First-principles data

We ran rev-vdW-DF2//r2SCAN+rVV10 on GaMe adsorbed on α-cristobalite SiO2(101) with 4.9 single silanols per nm² (coverage 0.61 per nm², reacted: split into GaOH (with OH from the surface, unbound) and CH3 (on Si), 1 Ga-C bond opened) (remark: the same calculation in r2SCAN+rVV10 missed its lab check; other products may be lower) and found that its energy of reactive adsorption from the gas phase, negative for exothermic adsorption is -1.11 eV.
We ran r2SCAN meta-GGA on an O vacancy holding one H in amorphous In-Ga-Zn oxide (In:Ga:Zn = 1:1:2) (charge +1, with H bonded to Ga at 1.63 Å, Zn at 1.92 Å, and 2.82 Å from the nearest O) (remark: a learned potential made the glass; this method's wavenumbers just missed their lab check) and found that its maximum harmonic vibrational wavenumber of H is 1626 1/cm and its Q_B(H) is -0.45 e.
When MoOCl₃* → MoCl₃* + O* on Mo(110) is calculated with r2SCAN+rVV10//rev-vdW-DF2 (remark: the same calculation in rev-vdW-DF2 missed its lab check; it probably has a faster way to split; further bonds break past the saddle), the intrinsic activation energy of the surface step, from the adsorbed reactant is 0.62 eV and the transition-state energy referenced to the vapour-phase reactant is -5.20 eV.
We ran r2SCAN meta-GGA on an O atom (neighbours Ga at 1.80 Å (which has 4 O), Ga at 1.90 Å (5 O), Zn at 1.93 Å (4 O); 3.62 Å from the defect) at an O vacancy holding one H (charge -1; as H on metal; the missing O was bonded to 2 In, 1 Ga and 1 Zn; nearest metals In at 2.1 Å, Ga at 2.1 Å, Zn at 2.2 Å, In at 2.3 Å and Zn at 3.3 Å) in InGaZnO₄ with an amorphous structure (remark: such values missed their lab check; a learned potential made the glass; it may ionize in a larger cell; metals trap two of the electrons, and in HSE06 such forms are almost never as stable as charge +1) and found that its C_Q (e²qQ/h) of ¹⁷O is 5.27 MHz and its electric-field-gradient (EFG) asymmetry η is 0.36.
When a chromium-on-gallium substitution (CrGa) in GaAs (charge -1, 4 unpaired electrons, no free-carrier scattering) is calculated with r2SCAN + T-matrix and Boltzmann transport (remark: this method missed its lab check on dopants that give free carriers; the defect's scattering is probably a little low; leaves out scattering by the defect's spin or reorientation; rough, as its electronic state depends on the k-points; sensitive to a small gap between the defect's levels), the lattice heat conductivity for 1 × 10¹⁷ defects per cubic centimetre at room temperature is 42.1 W/m·K, the lattice thermal conductivity (LTC) with 1 × 10^18 defects/cm^3 at room temperature is 39.3 W/m·K, the phononic thermal conductivity at room temperature with 1 × 10¹⁹ defects per cubic centimetre is 30.1 W/m·K, the lattice thermal conductivity (LTC) with 1 × 10^20 defects/cm^3 at room temperature is 16.0 W/m·K and the lattice thermal conductivity (LTC) with 1 × 10^21 defects/cm^3 at room temperature is 5.31 W/m·K.
When the reaction O-Hf(C5H5)(NMe2)2* + O3 → O-Hf(C5H5)(NMe2)(NMeCH2-OOOH)* (oxidant's insertion; following O-H* + HfCp(NMe2)3 → O-Hf(C5H5)(NMe2)2* + HNMe2; the grafted Hf is bonded to two O of the surface) on hydroxylated monoclinic HfO₂(1̄11) surface with terminal and bridging OH densities of 2.3 and 2.3 nm⁻², respectively (1.31 nm² cell) is calculated with transition-state theory on r2SCAN+rVV10 (remark: not checked against measurements; a barrierless path may exist; a higher saddle may lie on the way; one determinant describes ozone poorly), the common logarithm of the barrier-crossing frequency per free site, in s⁻¹, from the gas at 1 Torr and 400 °C is 3.9.
When Si_Se point defect in suspended monolayer InSe is calculated with HSE06 hybrid DFT (remark: such sites, shapes and spins missed their lab check), the spin magnetic moment per supercell, charge state -2 is 0.0 Bohr magnetons, the distance from Si to the nearest In atom, charge state q = -2 is 2.59 Å and the atomic charge of Si by Bader partitioning, total charge -2 is -0.26 e.
We ran harmonic transition-state theory on rev-vdW-DF2 on SiClI_ads → SiI_ads + Cl_ads on silicon-terminated tetragonal MoSi₂(112) (remark: this method missed its lab check on barriers) and found that its lg(k_fwd/s⁻¹) at 200 °C is 9.6, its lg(k_fwd/s⁻¹) at 300 °C is 10.1 and its lg(k_fwd/s⁻¹) at 400 °C is 10.4.
We ran r2SCAN meta-GGA on a tungsten-on-aluminum substitution (WAl) in YAl₃N₄ (Cm, No. 8) (an ordered alloy, on the 2a site with 4 N neighbours at a mean 1.96 Å) (remark: this charge state isn't settled) and found that its shortest W–N separation, defect charge +1 is 1.96 Å and its distance of the W atom from the lattice site, charge +1 is 0.15 Å.
When interstitial F in wurtzite GaN (P63mc) (charge 0, spin 1/2, about Cs symmetry, nucleus: F with 1 Ga at 1.87 Å and 1 N at 2.14 Å, part of the defect, 2.14 Å from the atom with the most spin) is calculated with HSE06 hybrid DFT (remark: this charge is never the stable one; in a test radical the isotropic part was over 25% off the all-electron value), the principal value of A(¹⁹F) with the smallest magnitude is 183 MHz, the intermediate-magnitude principal value of the ¹⁹F hyperfine tensor is 183 MHz, the principal value of A(¹⁹F) with the largest magnitude is 624 MHz and the core-polarization contribution to the isotropic ¹⁹F hyperfine constant is -97.3 MHz.
We ran CCSD(T)//PBE0-D3(BJ) on the gas-phase reaction ZrCp2Cl2 → ZrCpCl2 + Cp (remark: not checked against measurements) and found that its DH_298 (bond dissociation enthalpy) is 377.8 kJ/mol.
We ran r2SCAN + Boltzmann transport with a constant mean free path on LuPtSi (Pnma, No. 62) (r2SCAN structure, axes b < a < c) (remark: not checked against measurements) and found that its three-axis average of the transverse orbital MR at a field-mean free path product of 100 T nm is 2.3 %, its three-axis average of the transverse orbital MR at a field-mean free path product of 1000 T nm is 49 %, its orbital Δρ_∥/ρ_0 averaged over three axes at Bℓ = 100 T·nm is 1.4 % and its orbital Δρ_∥/ρ_0 averaged over three axes at Bℓ = 1000 T·nm is 25 %.
We ran optB88-vdW//r2SCAN+rVV10 on an inhibitor layer of aniline (bound by aniline + OH* → C6H6N* + H2O) on Cu₂O(100) with 5.6×10¹⁴ cm⁻² bridging OH (copper native oxide model) (1.43 nm² cell) (remark: r2SCAN+rVV10 missed its lab check on layers' densities and losses) and found that its saturation coverage θ_sat (filled until no sites remain or further molecules gain over 0.5 eV less than the first) is 4.9 molecules per nm².
We ran r2SCAN-D4//ωB97X-D3(BJ) on the gas-phase ion-pair formation e⁻ + Zn(iPr)2 → Zn(iPr)⁻ + iPr⁺ + e⁻ (remark: not checked against measurements) and found that its thermochemical threshold E_th(0 K) is 8.97 eV.
We ran r2SCAN+rVV10 on the added Zr atom (originally bonded to 6 F) carrying 1 Me2amd (the surface has 1 F fewer; Me2amd = N,N'-dimethylacetamidinate) on β-ZrF4(100) with one added ZrF4 unit (1.54 nm² cell) and found that its Bader partial charge on the zirconium atom is 2.75 e, its total Bader charge on the ligands is -0.42 e, its outward atomic displacement of Zr is 0.11 Å, its shortest bond length between the Zr atom and the surface is 2.13 Å and its N_b(Zr–surface), remaining is 4.
We ran HSE06-D3(BJ)//r2SCAN+rVV10 with a ωB97M-V cluster correction on the etch step (*C)SiH3 + H(g) → *C• + SiH4(g) (H• breaking the last Si-C back bond, from the Si side; once the site has reacted with 2 H2) on (0001)-oriented 4H-SiC in which every outermost silicon atom carries one hydrogen atom (0.98 nm² cell) (remark: r2SCAN+rVV10 missed its lab check on barriers; a lower path may exist; on the hexagonally stacked one of this polytype's two terraces; other bonds change too; semilocal DFT tends to lower or remove radicals' barriers) and found that its activation barrier relative to the adsorbed reactants is 0.38 eV, its saddle-point energy relative to the separated-reactant asymptote is 0.43 eV and its overall activation barrier including desorption (largest uphill energy difference from any state to a later one) is 0.43 eV.